Within DFT-HSE06, SbInO3 (space group Pnma) (+2.4% shear strain between [010] and [001]) is found to have a mean distance to the nearest neighbour of 2.053 Å, a shortest distance from Sb to its first shell of neighbours of 2.004 Å and a longest distance from Sb to its first shell of neighbours of 2.049 Å. Within DFT-r2SCAN, YGe2 (space group #191) (in the YSi2 lattice) is found to have a mean distance to the nearest neighbour of 2.598 Å and a mean distance from the Ge site to its 3 nearest neighbours of 2.355 Å. Within DFT-r2SCAN, ZrTi2N3 (space group I4/mmm) (-2.25% uniaxial strain along [110], other dimensions held) is found to have a mean distance to the nearest neighbour of 2.086 Å, a shortest distance from Zr to its first shell of neighbours of 2.144 Å and a longest distance from Zr to its first shell of neighbours of 2.223 Å. Within r2SCAN+rVV10, Sn2SeTe (space group Cm) (on the lattice of Pb2SeTe) is found to have a mean distance to the nearest neighbour of 2.808 Å and a mean distance from the Sn site to its 5 nearest neighbours of 3.155 Å. Within DFT-r2SCAN, AlAsO4 (space group #20) (in the GaAsO4 lattice) is found to have a mean distance to the nearest neighbour of 1.693 Å and a mean distance from the Al site to its 4 nearest neighbours of 1.749 Å. Within DFT-PBEsol, Pd7Li3 (space group #12) (in the Ni7Li3 lattice) is found to have a mean distance to the nearest neighbour of 2.269 Å and a mean distance from the Pd site to its 12 nearest neighbours of 2.492 Å. Cu2AlInO4 (space group #166) (in the Cu2InGaO4 lattice) was studied in DFT-HSE06, where its mean distance to the nearest neighbour equals 1.919 Å and its mean distance from the Al site to its 6 nearest neighbours equals 2.025 Å. VCu3 (space group #194) (in the VPd3 lattice) was studied in DFT-r2SCAN, where its mean distance to the nearest neighbour equals 2.672 Å and its mean distance from the Cu site to its 12 nearest neighbours equals 2.730 Å. Within DFT-r2SCAN, Lu4Pd5In (space group #123) (in the Sc4Pd5In lattice) is found to have a mean distance to the nearest neighbour of 2.838 Å and a mean distance from the Lu site to its 8 nearest neighbours of 2.866 Å. Within DFT-r2SCAN, Ta2WMo6 (space group #12) (uniaxial [001] strain of +2%, laterally clamped) is found to have a mean distance to the nearest neighbour of 2.744 Å, a shortest distance from Mo to its first shell of neighbours of 2.741 Å and a longest distance from Mo to its first shell of neighbours of 2.809 Å. InSe (space group #12) (uniaxial [100] strain of +2%, laterally clamped) was studied in HSE06+D3, where its mean distance to the nearest neighbour equals 2.671 Å, its shortest distance from Se to its first shell of neighbours equals 2.671 Å and its longest distance from Se to its first shell of neighbours equals 2.689 Å. Within DFT-r2SCAN, BaTa4C6 (space group #123) (uniaxial [110] strain of +2%, laterally clamped) is found to have a mean distance to the nearest neighbour of 2.191 Å, a shortest distance from Ba to its first shell of neighbours of 3.024 Å and a longest distance from Ba to its first shell of neighbours of 3.240 Å. CdPd5Zn2 (space group I4/mmm) (on the lattice of CdAg5Zn2) was studied in DFT-r2SCAN, where its mean distance to the nearest neighbour equals 2.803 Å and its mean distance from the Pd site to its 14 nearest neighbours equals 2.988 Å. HfTa4W5 (space group #123) (sheared by +2.4% between the [100] and [001] axes) was studied in DFT-r2SCAN, where its mean distance to the nearest neighbour equals 2.775 Å, its shortest distance from W to its first shell of neighbours equals 2.751 Å and its longest distance from W to its first shell of neighbours equals 3.507 Å. Within DFT-PBEsol, La2In2Ge2O (space group I4/mmm) (on the lattice of La2Y2Ge2O) is found to have a mean distance to the nearest neighbour of 2.610 Å and a mean distance from the In site to its 2 nearest neighbours of 2.263 Å. C20H16Br4FeS8Se8 (space group #2) (uniaxial [010] strain of +1%, laterally clamped) was studied in rVV10, where its mean distance to the nearest neighbour equals 1.474 Å, its shortest distance from H to its first shell of neighbours equals 1.091 Å and its longest distance from H to its first shell of neighbours equals 1.100 Å. RuRh (space group #164) (uniaxial [11-20] strain of +3%, laterally clamped) was studied in DFT-r2SCAN, where its mean distance to the nearest neighbour equals 2.648 Å, its shortest distance from Ru to its first shell of neighbours equals 2.626 Å and its longest distance from Ru to its first shell of neighbours equals 2.789 Å. Within DFT-r2SCAN, UIrGa5 (space group P4/mmm) (+1.5% uniaxial strain along [100], other dimensions held) is found to have a mean distance to the nearest neighbour of 2.662 Å, a shortest distance from U to its first shell of neighbours of 2.933 Å and a longest distance from U to its first shell of neighbours of 3.338 Å. Within DFT-r2SCAN, Ag3AlS4 (space group #121) (in the Cu3AlS4 lattice) is found to have a mean distance to the nearest neighbour of 2.199 Å and a mean distance from the Ag site to its 4 nearest neighbours of 2.312 Å. Within DFT-PBEsol, Mg2GaVO6 (space group R3) (on the lattice of Mg2InVO6) is found to have a mean distance to the nearest neighbour of 1.883 Å and a mean distance from the Ga site to its 3 nearest neighbours of 1.896 Å. Within DFT-PBEsol, TaRhCoZn (space group #216) ((110)-plane biaxial strain: +3.6%, cell clamped out of plane) is found to have a mean distance to the nearest neighbour of 2.626 Å, a shortest distance from Rh to its first shell of neighbours of 2.639 Å and a longest distance from Rh to its first shell of neighbours of 2.685 Å. Within DFT-r2SCAN, a 2D sheet of ScAlCl6 (under an in-plane biaxial strain of +0.75%) is found to have a mean distance to the nearest neighbour of 2.355 Å, a height between the outermost atoms of 2.716 Å, a shortest distance from Al to its first shell of neighbours of 2.335 Å and a longest distance from Al to its first shell of neighbours of 2.335 Å. Mg6Rh8ZnCd (space group #65) (in the Mg6Pt8ZnCd lattice) was studied in DFT-r2SCAN, where its mean distance to the nearest neighbour equals 2.711 Å and its mean distance from the Rh site to its 12 nearest neighbours equals 2.813 Å. Within DFT-r2SCAN, Ge3O4 (space group #55) (sheared by +1.12% between the [100] and [010] axes) is found to have a mean distance to the nearest neighbour of 1.928 Å, a shortest distance from O to its first shell of neighbours of 1.903 Å and a longest distance from O to its first shell of neighbours of 2.009 Å. famatinite (Cu3SbS4) (uniaxial [110] strain of +1.6%, laterally clamped) was studied in DFT-r2SCAN, where its mean distance to the nearest neighbour equals 2.319 Å, its shortest distance from S to its first shell of neighbours equals 2.298 Å and its longest distance from S to its first shell of neighbours equals 2.454 Å. CsSnF3 (space group #161) (in the CsPbF3 lattice) was studied in DFT-r2SCAN, where its mean distance to the nearest neighbour equals 2.272 Å and its mean distance from the Sn site to its 6 nearest neighbours equals 2.457 Å. Within DFT-r2SCAN, D019 Ti3Sn (space group P63/mmc) (+1.5% uniaxial strain along [0001], other dimensions held) is found to have a mean distance to the nearest neighbour of 2.923 Å, a shortest distance from Ti to its first shell of neighbours of 2.915 Å and a longest distance from Ti to its first shell of neighbours of 2.976 Å. Within DFT-r2SCAN, MnBeZn2S4 (space group #121) (in the MgBeZn2S4 lattice) is found to have a mean distance to the nearest neighbour of 2.222 Å and a mean distance from the Mn site to its 4 nearest neighbours of 2.420 Å. ScAl2BP4 (space group Imm2) (on the lattice of GaAl2BP4) was studied in DFT-r2SCAN, where its mean distance to the nearest neighbour equals 2.150 Å and its mean distance from the Sc site to its 5 nearest neighbours equals 2.508 Å. Within r2SCAN+D3(BJ), C8H6N2O2Te4 (space group #2) ((010)-plane biaxial strain: +2%, cell clamped out of plane) is found to have a mean distance to the nearest neighbour of 1.363 Å, a shortest distance from H to its first shell of neighbours of 1.086 Å and a longest distance from H to its first shell of neighbours of 1.091 Å. 87R-SiC (uniaxial [1-100] strain of +1.5%, laterally clamped) was studied in DFT-HSE06, where its mean distance to the nearest neighbour equals 1.889 Å, its shortest distance from Si to its first shell of neighbours equals 1.888 Å and its longest distance from Si to its first shell of neighbours equals 1.901 Å. SrHSeBr (space group #36) (in the BaHSeBr lattice) was studied in DFT-r2SCAN, where its mean distance to the nearest neighbour equals 2.289 Å and its mean distance from the Sr site to its 13 nearest neighbours equals 3.629 Å.